Calculated properties

Q: What does HSE06 give for gallium at the carbon position (GaC) (next to 3 C) in GeSiC3 (Imm2) (1 in 30)?
A: The density of states within about 0.4 eV of the Fermi level is 0.068 states/eV per atom.

Q: What does r2SCAN give for Zn4AgLa2Ge3 (C222)?
A: The density of states within about 0.4 eV of the Fermi level is 0.262 states/eV per atom.

Task: estimate the OFR2 result for PdIrCa6Sr2 (Fm-3m).
Answer: density of states within about 0.4 eV of the Fermi level 0.724 states/eV per atom

Task: estimate the PBEsol+SOC result for MnZrGe (Pnma).
Answer: density of states within about 0.4 eV of the Fermi level 0.824 states/eV per atom, largest spin moment on one atom 1.954 μB and largest orbital moment on one atom, in size 0.024 μB

Task: estimate the optB88-vdW result for V2W2S5Se3 (P3m1).
Answer: density of states within about 0.4 eV of the Fermi level 0.253 states/eV per atom, spin polarisation near the Fermi level -31.09 % and largest spin moment on one atom 0.905 μB

Task: estimate the LDA result for Cu3Pt (Pm-3m).
Answer: density of states within about 0.4 eV of the Fermi level 0.513 states/eV per atom

Task: estimate the LDA result for molybdenum at the vanadium position (Mo_V) in V2BaP2 (I4/mmm) (1 in 10).
Answer: density of states within about 0.4 eV of the Fermi level 0.673 states/eV per atom

Q: What does BLYP give for Al12NiCo (P-1)?
A: The density of states within about 0.4 eV of the Fermi level is 0.394 states/eV per atom.

Task: estimate the PBEsol result for platinum at the silver position (PtAg) (4-fold site) in Al2Ag2La (Cmme) (1 in 12).
Answer: density of states within about 0.4 eV of the Fermi level 0.614 states/eV per atom

Q: What does r2SCAN give for silver at the indium position (AgIn) in In2AuTi (P4/mmm) (1 in 16)?
A: The density of states within about 0.4 eV of the Fermi level is 0.561 states/eV per atom.

Task: estimate the HSE06 result for NbZr5B4C (C2/m).
Answer: density of states within about 0.4 eV of the Fermi level 0.289 states/eV per atom and energy of mixing from Zr5NbC5 and Zr5NbB5 in the C2/m structure 0.184 meV/atom

Task: estimate the PBEsol result for a neutral vacant tungsten site (VW) (8-fold site) in W2B3 (Imm2) (25-atom cell).
Answer: density of states within about 0.4 eV of the Fermi level 0.246 states/eV per atom

Q: What does rVV10 give for niobium at the antimony position (NbSb) (site 3 of 3) in δ-Sb2Te (1 in 24)?
A: The density of states within about 0.4 eV of the Fermi level is 0.366 states/eV per atom.

Task: estimate the PBEsol result for Nb5ZrC5 (P-1).
Answer: density of states within about 0.4 eV of the Fermi level 0.379 states/eV per atom

Q: What does optB88-vdW give for neutral interstitial hydrogen (H_i) in PtSnSSe3 (P3m1) (24-atom cell)?
A: The density of states within about 0.4 eV of the Fermi level is 0.262 states/eV per atom.

Q: What does PBEsol give for a neutral Ga-on-Se antisite (site 1 of 2) in Y6GaAs2Se3 (C2/m) (36-atom cell) (remark: doubtful: it relaxed to a cell whose proportions differ from the given one's by over 8%)?
A: The density of states within about 0.4 eV of the Fermi level is 0.328 states/eV per atom.